DFT results

Ca1 Cu5 Si1 in P4/mmm
functional: optB88-vdW
remark: doubtful: it includes the strain energy of another functional's geometry
ΔEf: 0.11 eV per atom

AuCoTe2 in P63/mmc
functional: PBEsol
ΔEf: -0.05 eV per atom